| crystal | symmetry | theory | net spin moment [μB/atom] |
|---|---|---|---|
| Pd₃NiFe₁₂ | Pm-3m, no. 221 | HSE06 | 2.48 |